crystal & space group & system & functional & remark & result \\
\hline
free-standing (001) slab of monoclinic (P21/c) HfO$_{2}$ with 6 cation layers & - & 2×1 cell, bare, doped with 1 La for Hf and 1 interstitial H per 53 Å² cell, dopants in the outermost cation layer & r2SCAN+rVV10 & this method missed its lab check & segregation energy from the film's middle (negative if favorable) -3.532 eV per La \\
single Ru vacancy on Si-terminated RuSi(210) (CsCl type) & - & unreconstructed surface, lowest-energy termination & r2SCAN + transition-state theory with r2SCAN vibrations & this method missed its lab check on pure metals' adatoms; this ideal face wouldn't be stable in equilibrium & log10 of the defect's own diffusion coefficient in cm²/s at 300 °C (along [001]) -10.0 \\
bare Cu(100) surface & - & ordered monolayer of the sulfonic acid C12H26O3S (R-SO3H → RSO3* + ½ H2, R = dodecyl), 5.26 × 10¹⁴ molecules/cm², 2 per cell & rev-vdW-DF2 & this kind of calculation missed its lab check; such tilts were far too large & mean tilt of the tails from the surface normal 27.5 degrees \\
α-cristobalite SiO$_{2}$(101) with single silanols (one OH per surface Si) at 4.9 per nm² & - & reaction Sn-O-H* + HfCl4 → Sn-O-HfCl3* + HCl (next cycle's ligand exchange; following O-H* + SnCl4 → O-SnCl3* + HCl and then O-SnCl3* + H2O → O-SnCl2(OH)* + HCl and then O-SnCl2(OH)* + H2O → O-SnCl(OH)2* + HCl and then O-SnCl(OH)2* + H2O → O-Sn(OH)3* + HCl; the grafted Sn is bonded to one O and one OH of the surface), lateral cell area of 1.63 nm² & r2SCAN+rVV10 & - & zero-point correction to the activation barrier (from the adsorbed state) -0.13 eV; zero-point correction to the transition-state energy (relative to the separated reactants) -0.08 eV; zero-point correction to the adsorption energy before reaction 0.04 eV; zero-point correction to the reaction energy (from the separated reactants to the separated products) -0.12 eV \\
Mo adatom on Cl-precovered Mo(321) (7.2 Cl/nm²) & - & lateral cell area: 1.11 nm² & rev-vdW-DF2 & - & shortest bond from adsorbate Mo to surface Mo 2.50 Å \\
the reaction CoCl2* + SiCl3* → CoCl* + SiCl4* on Si-terminated CoSi2(111) & - & - & optB88-vdW//rev-vdW-DF2 & this method puts whole depositions too far uphill & reaction energy (each species adsorbed separately) 0.69 eV \\
gas-phase dissociation Ti(MeCp)I3 → Ti(MeCp)I2 + I & - & - & PBE0-D3(BJ)//ωB97X-D3(BJ) & not checked against measurements & bond dissociation energy at 0 K 2.27 eV \\
(0001) graphite surface & - & one impact of a neutral 36 eV Ar atom, incident along the normal, on a line that passes 0.70 Å from C at the top and 0.72 Å from C at the top, slab at 0 K, at the moment of the greatest force on the projectile & PBEsol on r2SCAN geometries & not checked against measurements; one trajectory, not a mean & potential energy (relative to the slab at rest and the projectile far away) 15.69 eV \\
bilayer PtS$_{2}$ in the antiparallel AbC CbA configuration & - & under -2% biaxial strain, stacking listed bottom to top, anions in uppercase & HSE06-D3(BJ) on r2SCAN+rVV10 geometries & not checked against measurements; sensitive to the layer spacing, which this method didn't relax & energy relative to AbC AcB stacking 152.67 meV per unit cell \\
NiSi & Pnma & free-standing 0.84 nm thick (001) film, 12 atomic layers, both faces Si-terminated and cut 0.59 Å above the next Ni layer, 300 K, current along [010] & r2SCAN meta-GGA & not checked against measurements; a slightly lower magnetic state may exist & ballistic conductance per width 6.64 G₀/nm; ballistic conductance per cross-sectional area 0.616 ×10¹⁵ S/m²; ratio to the bulk's ballistic conductance per area 1.09; ratio to the bulk's conductivity (at the same constant relaxation time) 0.821 \\
gas-phase reaction Pb(OH)2 → Pb(OH) + OH & - & - & PBE0-D3(BJ) & - & Pb-O distance to the leaving ligand in the reactant 2.091 Å; total Wiberg-Mayer bond order to the leaving ligand 0.83; relaxed force constant of the bond that breaks 248 N/m; Bader charge on the leaving ligand in the reactant -0.64 e; electronic dissociation energy to unrelaxed fragments 370 kJ/mol \\
R3m InGaZnO$_{4}$ with 6.25% of the O atoms replaced by F (3.1×10²¹ cm⁻³) & - & crystal with Ga and Zn in separate layers, periodic array of neutral dopants, site beside 1 Ga and 3 Zn, at the undoped r2SCAN lattice, site symmetry 3m, no spin-orbit coupling & r2SCAN meta-GGA & the same calculation in HSE06 missed its lab check; another form is close in energy, and other methods may prefer it & calculated change in the band gap on doping (between the host-like band edges) 0.086 eV \\